Cu₂Au₇ (space group P6̄2m)
functional: r2SCAN
computed energy gap including spin-orbit interaction: 0.00 eV

V2Ni6Pt (space group C2/m)
functional: r2SCAN
computed energy gap including spin-orbit interaction: 0.00 eV